compound & symmetry & case & theory & result & lab value \\
\hline
MgBi$_{4}$O$_{8}$ (magnesium bismuth oxide) & P-1, No. 2 & fluorine dopant on an oxygen site (FO) (next to 3 Bi), x_F = 12.5% & r2SCAN meta-GGA & a-axis length 6.364 Å; cell length b 6.317 Å; lattice constant c 6.503 Å; average bond length at the dopant site (3 nearest neighbors) 2.474 Å; relative change in volume per atom 2.277 % & - \\
tantalum phosphide & I4$_{1}$md, No. 109 & nitrogen dopant on a phosphorus site (NP), on 1 of 18 sublattice sites & r2SCAN meta-GGA & a-axis length 3.298 Å; average bond length at the dopant site (6 nearest neighbors) 2.400 Å; relative change in volume per atom -1.705 % & - \\
K2HfH6 & P-62m & Rb substituting for K, 25% Rb & HSE06 hybrid DFT & a-axis length 6.419 Å; lattice constant c 3.280 Å; average bond length at the dopant site (9 nearest neighbors) 2.776 Å; relative change in volume per atom 2.802 % & - \\
Ga2PAs & Pmc21 & Al substituting for Ga (site 4 of 4), 6.25% Al & HSE06 hybrid DFT & a-axis length 3.942 Å; cell length b 7.888 Å; lattice constant c 11.13 Å; average bond length at the dopant site (4 nearest neighbors) 2.410 Å; relative change in volume per atom 0.033 % & - \\
BaCu$_{3}$O$_{4}$ (barium copper oxide) & Cmmm, No. 65 & tellurium dopant on a copper site (TeCu) (site 2 of 2), on 1 of 12 sublattice sites & r2SCAN meta-GGA & a-axis length 5.538 Å; cell length b 11.14 Å; lattice constant c 3.948 Å; average bond length at the dopant site (4 nearest neighbors) 1.987 Å; relative change in volume per atom 1.913 % & - \\
neodymium ruthenate & I4$_{1}$/amd, No. 141 & nitrogen dopant on an oxygen site (NO) (next to 4 Nd), on 1 of 28 sublattice sites & DFT (PBEsol) & a-axis length 7.213 Å; lattice constant c 10.20 Å; average bond length at the dopant site (4 nearest neighbors) 2.183 Å; relative change in volume per atom -0.144 % & - \\
Co3Pd & I4/mmm & - & r2SCAN meta-GGA & a-axis length 3.655 Å; lattice constant c 7.196 Å; crystal density 9.783 g/cm³; nearest-neighbor distance averaged over all atoms 2.564 Å; minimum atomic pair distance r$_{min}$ 2.564 Å & - \\
AlB$_{5}$N$_{6}$ & P3m1, No. 156 & silicon dopant on a boron site (SiB) (site 3 of 5), x_Si = 5% & r2SCAN meta-GGA & a-axis length 2.663 Å; lattice constant c 13.29 Å; average bond length at the dopant site (4 nearest neighbors) 1.730 Å; relative change in volume per atom 2.475 % & - \\
Zn$_{2}$SSe & P1, No. 1 & - & r2SCAN meta-GGA & a-axis length 3.903 Å; cell length b 7.505 Å; lattice constant c 12.14 Å & - \\
RhAuSn$_{2}$ intermetallic & P-3m1, No. 164 & nickel dopant on a rhodium site (NiRh), on 1 of 9 sublattice sites & r2SCAN meta-GGA & a-axis length 4.161 Å; lattice constant c 5.482 Å; average bond length at the dopant site (8 nearest neighbors) 2.659 Å; relative change in volume per atom -0.511 % & - \\
AgCu3Al2 & P3m1 & - & r2SCAN meta-GGA & a-axis length 2.750 Å; lattice constant c 12.59 Å & - \\
Zr$_{3}$InC (zirconium indium carbide) & Cmcm, No. 63 & tin dopant on an indium site (SnIn), on 1 of 6 sublattice sites & r2SCAN meta-GGA & a-axis length 3.436 Å; cell length b 11.99 Å; lattice constant c 9.289 Å; average bond length at the dopant site (8 nearest neighbors) 3.040 Å; relative change in volume per atom -0.190 % & - \\
hexagonal lanthanum bromide & P6$_{3}$/m, No. 176 & - & DFT (PBEsol) & a-axis length 7.925 Å; lattice constant c 4.450 Å & a = 7.97, c = 4.51 Å (Y(OH)3 type) \\
MoNi$_{2}$Si$_{2}$ (molybdenum nickel silicide) & P4/mbm, No. 127 & zinc dopant on a silicon site (ZnSi), on 1 of 12 sublattice sites & r2SCAN meta-GGA & a-axis length 6.757 Å; lattice constant c 2.605 Å; average bond length at the dopant site (11 nearest neighbors) 2.533 Å; relative change in volume per atom 0.522 % & - \\
Y5NiPb3 & P63/mcm & - & r2SCAN meta-GGA & a-axis length 9.119 Å; lattice constant c 6.741 Å & - \\
D019 WCo3 & P63/mmc & Al substituting for Co, 1 in 18 & r2SCAN meta-GGA & a-axis length 5.081 Å; lattice constant c 4.130 Å; average bond length at the dopant site (12 nearest neighbors) 2.566 Å; relative change in volume per atom 1.218 % & - \\
CoNi$_{3}$Si$_{4}$ (cobalt nickel silicide) & Pmc2$_{1}$, No. 26 & - & r2SCAN meta-GGA & a-axis length 6.495 Å; cell length b 5.658 Å; lattice constant c 5.133 Å; crystal density 6.114 g/cm³; nearest-neighbor distance averaged over all atoms 2.258 Å; minimum atomic pair distance r$_{min}$ 2.240 Å & - \\
Ti2TaMo2 & R-3m & - & r2SCAN meta-GGA & a-axis length 4.507 Å; lattice constant c 13.99 Å & - \\
Ir$_{4}$CoAl$_{5}$ intermetallic & P4/mmm, No. 123 & - & r2SCAN meta-GGA & a-axis length 2.969 Å; lattice constant c 14.78 Å & - \\
SnGe$_{3}$S$_{2}$Se$_{2}$ & R3m, No. 160 & - & DFT (PBEsol) & a-axis length 3.905 Å; lattice constant c 39.38 Å; crystal density 5.351 g/cm³; nearest-neighbor distance averaged over all atoms 2.666 Å; minimum atomic pair distance r$_{min}$ 2.592 Å & - \\
Ta5Mn4Fe & P4/mmm & - & r2SCAN meta-GGA & a-axis length 3.049 Å; lattice constant c 15.21 Å; crystal density 13.86 g/cm³; nearest-neighbor distance averaged over all atoms 2.634 Å; minimum atomic pair distance r$_{min}$ 2.629 Å & - \\
Sc$_{3}$N$_{2}$ (scandium nitride) & P-3m1, No. 164 & phosphorus dopant on a nitrogen site (PN), on 1 of 14 sublattice sites & r2SCAN meta-GGA & a-axis length 3.251 Å; lattice constant c 7.974 Å; average bond length at the dopant site (6 nearest neighbors) 2.448 Å; relative change in volume per atom 3.186 % & - \\
Al$_{3}$InP$_{2}$As$_{2}$ & Cm, No. 8 & - & HSE06 hybrid DFT & a-axis length 13.30 Å; cell length b 4.019 Å; lattice constant c 6.961 Å; crystal density 3.694 g/cm³; nearest-neighbor distance averaged over all atoms 2.410 Å; conventional-cell β 100.0 degrees & - \\
TiN$_{3}$Cl$_{3}$ & P-1, No. 2 & tellurium dopant on a chlorine site (TeCl) (site 2 of 3), on 1 of 12 sublattice sites & r2SCAN+D3(BJ) & a-axis length 5.825 Å; cell length b 6.617 Å; lattice constant c 7.755 Å; mean shortest interatomic distance from the doping site 2.615 Å; relative change in volume per atom 4.315 % & - \\